Simulation summary

an interstitial O2 molecule in amorphous Ga-Zn oxide (Ga:Zn = 2:1), at a site beside a void where it rests at charge 0 as a triplet O2 molecule, with O bonded to no metal, and O bonded to Zn at 2.49 Å | HSE06 (remark: a learned potential made the glass; not checked against measurements, and a related check on crystals missed; one site in one model) | transition level below conduction band (0/-2) 1.54 eV | transition level below conduction band (0/-1) 1.66 eV | transition level below conduction band (-1/-2) 1.43 eV
interstitial O in amorphous Ga-Zn oxide (Ga:Zn = 1:5), at a site where it rests at charge 0 as a peroxide ion, with O bonded to Zn at 1.93 Å, Zn at 1.95 Å, and O bonded to Zn at 1.95 Å, Ga at 1.98 Å | r²SCAN (remark: a learned potential made the glass; not checked against measurements, and a related check on crystals missed; a single hole may be bound too weakly; one site in one model) | transition level below conduction band (0/-1) 0.76 eV | transition level below conduction band (-1/-2) 0.86 eV | transition level above valence band (0/-1) 0.56 eV | transition level above valence band (-1/-2) 0.47 eV
an O vacancy in amorphous In-Ga-Zn oxide (In:Ga:Zn = 1:3:2), mean over 3 sites with 2 In + 1 Ga + 1 Zn around the O site | HSE06 (remark: a learned potential made the glass; not checked against measurements; the RPA puts such levels lower in energy) | transition level below conduction band (+2/0) 0.52 eV | transition level below conduction band (+2/0, after any downhill hop at each charge) 0.46 eV | transition level below conduction band (+2/0, with both charges kept at one site) 0.52 eV
interstitial O in amorphous InGaZnO4 of low density (5.24 g/cm³), at a site where it rests at charge 0 as a peroxide ion, with O bonded to Ga at 1.99 Å, In at 2.21 Å, and O bonded to Zn at 2.07 Å, In at 2.25 Å, Zn at 2.29 Å | r²SCAN (remark: a learned potential made the glass; not checked against measurements, and a related check on crystals missed; a single hole may be bound too weakly; one site in one model; includes a lasting rearrangement of the glass; a lower form of another sort isn't counted; the holes would rather be in the valence band) | transition level below conduction band (-1/-2) 1.49 eV | transition level above valence band (-1/-2) -0.14 eV
interstitial O2 molecule in a-InGaZnO of composition In:Ga:Zn = 2:1:1, at a site beside a void where it rests at charge 0 as a triplet O2 molecule, with O bonded to no metal, and O bonded to Zn at 2.38 Å, In at 2.63 Å | DD-PBE0 (remark: a learned potential made the glass; not checked against measurements, and a related check on crystals missed; one site in one model) | transition level below conduction band (0/-2) 1.07 eV | transition level below conduction band (0/-1) 0.94 eV | transition level below conduction band (-1/-2) 1.21 eV
F on O's site in amorphous In-Ga-Zn oxide (In:Ga:Zn = 4:1:1), at an O site originally bonded to Zn at 2.02 Å, In at 2.16 Å, In at 2.16 Å, In at 2.39 Å | DD-PBE0 (remark: a learned potential made the glass; not checked against measurements; one site in one model) | transition level below conduction band (+1/-1) -0.50 eV
a-In2O3 containing one V_O, 180-atom sample no. 5 | HISS (remark: a learned potential made the glass; not checked against measurements) | transition level below conduction band (+2/0, between each charge's most stable site) -0.50 eV
fluorine-on-oxygen substitutional defect in amorphous indium-gallium-zinc oxide (In:Ga:Zn molar ratio of 1:4:1), mean over sites | HSE06 (remark: a learned potential made the glass; not checked against measurements; some of its traps are shallow in r2SCAN, and may ionise in a larger cell) | transition level below conduction band (+1/-1) -0.48 eV
an interstitial O2 molecule in amorphous In-Ga-Zn oxide (In:Ga:Zn = 3:2:1), at a site beside a void where it rests at charge 0 as a triplet O2 molecule, with O bonded to no metal, and O bonded to no metal | DD-PBE0 (remark: a learned potential made the glass; not checked against measurements, and a related check on crystals missed; one site in one model) | transition level below conduction band (0/-1) 0.15 eV
interstitial molecular O2 in amorphous indium zinc oxide (In:Zn = 1:3), at a site beside a void where it rests at charge 0 as a triplet O2 molecule, with O bonded to no metal, and O bonded to no metal | HISS (remark: a learned potential made the glass; not checked against measurements, and a related check on crystals missed; one site in one model) | transition level below conduction band (0/-2) 0.76 eV | transition level below conduction band (0/-1) 0.74 eV | transition level below conduction band (-1/-2) 0.77 eV
interstitial O in amorphous In-Ga-Zn oxide (In:Ga:Zn = 3:1:2), at a site where it rests at charge 0 as a peroxide ion, with O bonded to In at 2.12 Å, In at 2.20 Å, and O bonded to Zn at 2.03 Å, In at 2.19 Å, In at 2.27 Å | r²SCAN (remark: a learned potential made the glass; not checked against measurements, and a related check on crystals missed; the RPA puts such levels lower in energy; one site in one model) | transition level below conduction band (0/-2) 0.68 eV
oxygen interstitial in a-Ga2O3, at a site where it rests at charge 0 as a peroxide ion, with O bonded to Ga at 1.93 Å, Ga at 1.95 Å, and O bonded to Ga at 1.93 Å | HSE06 (relaxed in HSE06) (remark: a learned potential made the glass; not checked against measurements, and a related check on crystals missed; one site in one model) | transition level below conduction band (0/-1) 1.05 eV | transition level below conduction band (-1/-2) 1.47 eV | transition level above valence band (0/-2) 2.43 eV | transition level above valence band (0/-1) 2.64 eV | transition level above valence band (-1/-2) 2.22 eV
N on O's site in amorphous In-Ga oxide (In:Ga = 1:1), at an O site originally bonded to Ga at 1.82 Å, Ga at 2.01 Å, In at 2.16 Å, In at 2.20 Å | DD-PBE0 (remark: a learned potential made the glass; not checked against measurements, and a related check on crystals missed; a single hole may be bound too weakly; one site in one model) | transition level below conduction band (+1/0) -0.01 eV | transition level above valence band (+1/0) 3.51 eV
interstitial O in amorphous In-Ga-Zn oxide (In:Ga:Zn = 4:2:3), at a site where it rests at charge 0 as a peroxide ion, with O bonded to Zn at 1.91 Å, Zn at 2.05 Å, and O bonded to In at 2.13 Å, In at 2.28 Å, In at 2.52 Å | HSE06 (relaxed in HSE06) (remark: a learned potential made the glass; not checked against measurements, and a related check on crystals missed; one site in one model) | transition level below conduction band (0/-1) -0.45 eV | transition level below conduction band (-1/-2) 1.08 eV | transition level above valence band (0/-2) 1.82 eV | transition level above valence band (0/-1) 2.59 eV | transition level above valence band (-1/-2) 1.06 eV
fluorine-on-oxygen substitutional defect in amorphous indium-gallium-zinc oxide (In:Ga:Zn molar ratio of 2:2:1), at an O site originally bonded to Ga at 1.83 Å, Ga at 1.99 Å, In at 2.14 Å | r²SCAN (remark: a learned potential made the glass; not checked against measurements; one site in one model; in a larger cell the conduction band may take its electrons) | transition level below conduction band (+1/-1) -1.08 eV
O vacancy in amorphous Ga–Zn–O with a cation ratio Ga:Zn of 1:1, 162-atom sample no. 8 | DD-PBE0 (remark: a learned potential made the glass; not checked against measurements) | transition level below conduction band (+2/0, between each charge's most stable site) 0.34 eV
chlorine-on-oxygen substitutional defect in amorphous indium-gallium-zinc oxide (In:Ga:Zn molar ratio of 10:1:1), at an O site originally bonded to Ga at 1.86 Å, In at 2.18 Å, In at 2.24 Å, In at 2.28 Å | HSE06 (remark: a learned potential made the glass; not checked against measurements; one site in one model; the ion has left its site, so it's more like an interstitial near a neutral vacancy; includes a lasting rearrangement of the glass) | transition level below conduction band (+1/-1) -0.52 eV
freestanding monolayer h-BN with O substituted at the N site | r²SCAN+rVV10 (remark: the conduction band edge is a weakly bound state; such values missed their lab check) | transition level below conduction band (+1/0) 1.84 eV
a-In-Ga-O (In:Ga = 1:5) containing an O_i defect, at a site where it rests at charge 0 as a peroxide ion, with O bonded to Ga at 1.97 Å, Ga at 2.01 Å, and O bonded to Ga at 1.92 Å, Ga at 2.02 Å | HSE06 (remark: a learned potential made the glass; not checked against measurements, and a related check on crystals missed; the RPA puts such levels lower in energy; one site in one model) | transition level below conduction band (0/-2) 1.28 eV
an O vacancy holding one H in amorphous In-Zn oxide (In:Zn = 5:1), mean over 6 sites with 3 In around the site | HSE06 (remark: a learned potential made the glass; not checked against measurements; the RPA puts such levels lower in energy; leaves out sites that trap nothing; some of its traps are shallow in r2SCAN, and may ionise in a larger cell) | transition level below conduction band (+1/-1) -1.13 eV | transition level below conduction band (+1/-1, after any downhill hop at each charge) -1.38 eV
nitrogen-on-oxygen substitutional defect in amorphous indium-gallium-zinc oxide (In:Ga:Zn molar ratio of 2:1:2), at an O site originally bonded to Ga at 1.82 Å, Ga at 1.85 Å, Zn at 1.98 Å | HSE06 (relaxed in HSE06) (remark: a learned potential made the glass; not checked against measurements, and a related check on crystals missed; the RPA puts such levels lower in energy; one site in one model) | transition level below conduction band (+1/-1) 0.68 eV
O-site N in amorphous In-Zn mixed oxide ([In]:[Zn] = 1:2), at an O site originally bonded to In at 2.11 Å, In at 2.13 Å, In at 2.26 Å, In at 2.32 Å | HSE06 (remark: a learned potential made the glass; not checked against measurements, and a related check on crystals missed; a single hole may be bound too weakly; one site in one model; includes a lasting rearrangement of the glass) | transition level below conduction band (+1/0) -0.03 eV | transition level above valence band (+1/0) 2.08 eV
nitrogen-on-oxygen substitutional defect in amorphous indium-gallium-zinc oxide (In:Ga:Zn molar ratio of 3:1:1), at an O site originally bonded to Ga at 1.87 Å, In at 2.18 Å, In at 2.25 Å, In at 2.30 Å | HSE06 (remark: a learned potential made the glass; not checked against measurements, and a related check on crystals missed; a single hole may be bound too weakly; one site in one model) | transition level below conduction band (+1/0) 0.90 eV | transition level below conduction band (0/-1) 1.02 eV | transition level above valence band (+1/0) 1.32 eV | transition level above valence band (0/-1) 1.20 eV
interstitial H in amorphous In-Ga-Zn oxide (In:Ga:Zn = 1:1:4), 156-atom sample no. 6 | HSE06 (relaxed in HSE06) (remark: a learned potential made the glass; not checked against measurements; the RPA puts such levels lower in energy) | transition level below conduction band (+1/-1, between each charge's most stable site, counting only the hydride at -1) -0.79 eV | transition level below conduction band (+1/-1, between each charge's most stable site) -0.65 eV